Calculated properties

cubic InP (indium phosphide) [F-43m], In recoil, bonded to 4 P, 144-atom cell at 0 K, kicked along [0.34 0.92 -1], 49° from pointing at a bonded neighbour, on a line that passes 1.0 Å from the In atom 4.0 Å ahead, one trajectory after a recoil of 14.3 eV / r²SCAN molecular dynamics / potential energy over the perfect crystal's (at 7.5 fs): 0.47 eV / potential energy over the perfect crystal's (at 9.83 fs): 0.76 eV / potential energy over the perfect crystal's (at 14.58 fs): 1.39 eV / potential energy over the perfect crystal's (at 21.98 fs): 2.20 eV / potential energy over the perfect crystal's (at 35.14 fs): 3.42 eV / potential energy over the perfect crystal's (at 49.75 fs): 5.81 eV